First-principles data

[r2SCAN+rVV10] NaHTeOF6 [P1]: compression modulus = 18 GPa
[DFT (r2SCAN)] Ag11V12IF72 [Cm], non-spin-polarized: crystal density = 3.86 g/cm^3, E_coh per atom = 4.12 eV/atom
[r2SCAN+rVV10] In4Se5 [Pbcm]: compression modulus = 20 GPa
[HSE06+D3] Au4Sb4P8BrF47 [P1]: formation energy from the elements = -2.27 eV/atom
[DFT (r2SCAN)] ScAlHf2N2(10-10) surface [P6_3/mmc]: surface energy γ = 1.63 J m⁻²
[HSE06+D3] AuI [Cmcm]: formation energy from the elements = 0.06 eV/atom [experimental value: AuI (P42/ncm): formation enthalpy = 0.8 kJ/mol, or 0.0041 eV/atom (298 K)]
[DFT (r2SCAN)] Y4Rh3Pt9 [Pm-3m], interstitial B: binding energy (BE) of one additional B atom = 3.18 eV, lattice volume expansion due to a single boron interstitial = 5.2 Å³, change in total magnetic moment of the cell on adding one B atom = 3.68 μB
[hybrid DFT (HSE06)] Y7As3Se6 [P-31m]: theoretical minimum direct band gap = 1.98 eV, theoretical band gap with SOC = 0.83 eV
[DFT (r2SCAN)] KIn3Cr2V2Cl12(0 1 0) surface [C2]: surface energy γ = 0.25 J m⁻²
[r2SCAN+D4] SbTe2(01-15) surface [R-3m]: surface energy γ = 0.24 J m⁻²
[hybrid DFT (HSE06)] NaMn11Ge11O32(CO4) [P1]: V/N = 11.8 Å3/atom
[DFT (r2SCAN)] Ba3InO [Pm-3m]: compression modulus = 34 GPa
[r2SCAN+rVV10] BiAlTe3 [P2_1/m]: V/N = 34.8 Å3/atom
[evGW0 from r2SCAN] InSnF7 [P2_1]: E_g^dir (evGW₀) = 8.12 eV
[DFT (r2SCAN)] Ba6ZnSnO2(0 1 0) surface [Imm2]: adsorption energy of the undissociated NH3 molecule with the r²SCAN meta-GGA = -0.50 eV
[DFT (r2SCAN)] SrNdGaO4 [P4/nmm]: compression modulus = 138 GPa
[DFT (r2SCAN)] IrPt4 [R-3m]: modulus of elasticity in shear = 80 GPa, E = 219 GPa
[r2SCAN+rVV10] TiNiAl2 [P4/mmm]: total magnetic moment per atom = 0.00 μB/atom
[r2SCAN+rVV10] LiIn4Al3As6Te2 [P-4m2]: crystal density = 4.83 g/cm^3, formation energy with respect to competing phases = 27 meV per atom, E_coh per atom = 3.45 eV/atom
[DFT (r2SCAN)] scheelite LuVO4: formation energy from the elements = -3.23 eV/atom
[r2SCAN+rVV10] EuGe15SiTe31 [P1]: formation energy with respect to competing phases = 50 meV per atom
[hybrid DFT (HSE06)] MgGa2O4 [P4_122]: total magnetic moment per atom = 0.00 μB/atom
[DFT (r2SCAN)] Ta3Co2Si [Fd-3m]: total magnetic moment per atom = 0.34 μB/atom
[r2SCAN+D4] BiSb [R3m]: degree of elongation of the equilibrium particle shape = 1